DFT-PBEsol gives a sheet of Mo2S3Te (remark: doubtful) an ionization energy of 6.07 eV. DFT-r2SCAN gives a (100)-oriented surface of Y2Sb [P4/nmm, tetragonal] (4.4 Å thick film) an avg. NN distance rNN of 3.096 angstrom, a film thickness t from the outermost nuclear positions of 2.550 angstrom and a separation of the closest pair of atoms of 3.035 angstrom. r2SCAN+D3(BJ)-ATM predicts that a scandium-for-titanium substitution (ScTi) in Sn2TiS2Se4 [P-3m1, trigonal] (1 out of 4) (remark: doubtful) has a substitutional energy of -0.80 eV. DFT-PBEsol predicts that MoTi2CrN4 [P3m1, trigonal] (remark: doubtful: the average over energy may be far from the value at the Fermi level itself, and can even change the other way) has a DOS within ~0.2 eV of EF of 0.639 states/eV per atom. DFT-HSE06 predicts that B substituting for Cu in La2Cu2O5 [Pbam] (1 in 8) has a substitutional energy of -4.58 eV. rev-vdW-DF2 predicts that VNbO5 [P21/m, monoclinic] has a calculated band gap of 1.77 eV. PET-MAD-S 1.6 (machine-learned potential) gives ZnFrAs [P-6m2, hexagonal] a volume of 32.2 Å³ per atom. GAM predicts that a neutral Ga-on-Rh antisite (14-fold site) in Sc2Rh5GaB2 [P4/mbm] (40-atom cell) has a DOS within ~0.4 eV of EF of 0.357 states/eV per atom. DFT-PBEsol predicts that the (110) surface of zinc-blende BePo [F-43m] (8.2 Å film) has a surface energy per unit area of 0.41 J m-2. DFT-PBEsol predicts that FeNb2B2 [P4/mbm, tetragonal] has a lattice parameter a of 5.834 angstrom and a lattice constant c of 3.258 angstrom. LDA+U predicts that a sheet of orthorhombic copper metagermanate (1 layer thick) (remark: not the ground state) has a total magnetic moment per atom of 0.20 Bohr magnetons per atom. DFT-r2SCAN predicts that the (110) surface of VNi2Al3 [P4/mmm] (5.9 Å film) (remark: doubtful) has an avg. NN distance rNN of 2.441 angstrom, a film thickness t from the outermost nuclear positions of 4.387 angstrom and a separation of the closest pair of atoms of 2.372 angstrom.